DFT results

| Formula | Symmetry | System | Method | Remark | Result |
|---|---|---|---|---|---|
| CdSn4Te5 | I4/m | (100) surface, 4.9 Å film | PBEsol | - | average nearest-neighbour interatomic distance 2.909 Å; distance between the top and bottom atomic planes of the slab 4.124 Å; minimum distance between any two atoms 2.882 Å |
| orthorhombic Zr5FePt2 | Pbam | - | PBEsol | - | formation energy per atom -0.6 eV atom⁻¹ |
| cubic YZrZn2 | Fm-3m | - | PET-MAD-S 1.6 (machine-learned potential) | without LO-TO splitting | highest Γ-point phonon frequency 177 cm-1 |
| monoclinic MgGaAs | C2 | (001) slab, 15.0-Å-thick slab | WC | doubtful: it includes the strain energy of another functional's geometry | E_surf 0.4 J m⁻² |
| tetragonal ordered AlP0.5Sb0.5 | I-42d | (110) slab, 10.3-Å-thick slab | PBEsol | - | VBM depth below vacuum 5.3 eV |
| tetragonal Y2Ni4GaGe3 | P-4m2 | - | HSE06 | - | V/N 16 A^3/atom |
| LaGa3 | C2/m | (001) surface, 20.8 Å film | r²SCAN+D4 | - | D(E) averaged from about 0.2 eV below to about 0.2 eV above E_F 0.270 states/eV per atom |
| Y4P3Se | I4/mmm | Hf substituting for Y (next to 5 P and 1 Se), 1 in 16 | r²SCAN | - | D(E) averaged from about 0.4 eV below to about 0.4 eV above E_F 0.244 states/eV per atom |
| Y2VO5 | C2/c | Ca substituting for V, 1 in 4 | PBEsol | - | M_tot per cell 1 μ_B; max. atomic spin moment m_s 0.326 μ_B |
| Nb6FeAs2 | P-62m | - | SevenNet-0 (machine-learned potential) | - | V/N 17 A^3/atom |
| orthorhombic HfMoGe | Pnma | (100) slab, 10.4-Å-thick slab | PBEsol | - | theoretical band-gap energy 0.0 eV |
| triclinic BaNi3Ga2 | P-1 | Sr at the Ba position, substituted fraction x = 1/4 | PET-MAD-S 1.6 (machine-learned potential) | - | substitutional energy 0.0 eV |
| hexagonal ZrAgAl | P63/mmc | (11-20) slab, 9.1-Å-thick slab | LDA | doubtful: it includes the strain energy of another functional's geometry | E_surf 1.8 J m⁻² |
| tetragonal NiFe | P4/nmm | (100) slab, 6.1-Å-thick slab | PBEsol | - | E_surf 2.8 J m⁻² |
| trigonal Mg3Zn3Se4Te2 | P3m1 | Bi at the Te position (site 1 of 2), substituted fraction x = 1/6 | LDA | doubtful: the moment doesn't fit the electron count, so bands are partly filled on this k-mesh | M_tot per cell 0.554 μ_B; max. atomic spin moment m_s 0.240 μ_B |
| LaNb2Al4 | I4/mmm | (100) surface, 7.0 Å film | HSE03 | - | D(E) averaged from about 0.2 eV below to about 0.2 eV above E_F 0.577 states/eV per atom |